First-principles data

With DFT (PBEsol), we obtain for an isolated 1.84 nm thick (110) slab of cobalt in Fm-3m, no. 225 (15-layer slab) (remark: not checked against measurements) an E − E_bulk per atom at 0 K of 0.203 eV per atom and an excess energy per unit nominal surface area at 0 K of 2.88 J m⁻². Calculations on a freestanding nanowire (growth direction [100], diameter 0.83 nm) of triniobium aluminide in Pm-3n, no. 223 (wire stoichiometry Al4Nb12, 16 atoms in the 1D unit cell) with RPBE on rescaled r2SCAN geometries (remark: not checked against measurements) yield an E − E_bulk per atom at 0 K of 1.126 eV per atom and an excess energy per unit nominal surface area at 0 K of 2.10 J m⁻². With r2SCAN meta-GGA, we obtain for an isolated 1.31 nm thick (110) slab of Al3Ru2 in I4/mmm, no. 139 (6-layer slab) (remark: not checked against measurements) an E − E_bulk per atom at 0 K of 0.289 eV per atom and an excess energy per unit nominal surface area at 0 K of 2.24 J m⁻². With RPBE on rescaled r2SCAN geometries, we obtain for a freestanding nanowire (growth direction [110], diameter 0.56 nm) of platinum dialuminide in Fm-3m, no. 225 (wire stoichiometry Al4Pt2, 6 atoms in the 1D unit cell) (remark: not checked against measurements; partly reconstructed from the ideal cut) an E − E_bulk per atom at 0 K of 1.115 eV per atom and an excess energy per unit nominal surface area at 0 K of 1.42 J m⁻². Calculations on a freestanding nanowire (growth direction [010], diameter 1.02 nm) of titanium monosilicide in Pnma, no. 62 (wire stoichiometry Ti10Si10, 20 atoms in the 1D unit cell) with PBEsol on rescaled r2SCAN geometries (remark: not checked against measurements) yield an E − E_bulk per atom at 0 K of 0.940 eV per atom and an excess energy per unit nominal surface area at 0 K of 2.62 J m⁻². Calculations on a freestanding nanowire (growth direction [110], diameter 0.48 nm) of dimolybdenum nitride in I41/amd, no. 141 (wire stoichiometry Mo6N3, 9 atoms in the 1D unit cell) with PBEsol on rescaled r2SCAN geometries (remark: not checked against measurements; partly reconstructed from the ideal cut) yield an E − E_bulk per atom at 0 K of 1.664 eV per atom and an excess energy per unit nominal surface area at 0 K of 2.69 J m⁻². With RPBE on rescaled r2SCAN geometries, we obtain for a free-standing 0.82 nm diameter [10-10] nanowire of NbSi2 in P6222 (30 atoms per repeat, as Nb10Si20) (remark: not checked against measurements) an E − E_bulk per atom at 0 K of 0.803 eV per atom and an excess energy per unit nominal surface area at 0 K of 1.77 J m⁻². Calculations on a freestanding nanowire (growth direction [001], diameter 0.45 nm) of diplatinum silicide in I4/mmm, no. 139 (wire stoichiometry Pt4Si2, 6 atoms in the 1D unit cell) with RPBE on rescaled r2SCAN geometries (remark: not checked against measurements; partly reconstructed from the ideal cut) yield an E − E_bulk per atom at 0 K of 1.095 eV per atom and an excess energy per unit nominal surface area at 0 K of 1.23 J m⁻².